| formula | symmetry | functional | cell parameter a [Å] | lattice parameter c [Å] |
|---|---|---|---|---|
| hexagonal Ga4S3Se | P-6m2 | r2SCAN+D3(BJ) | 3.623 | 31.38 |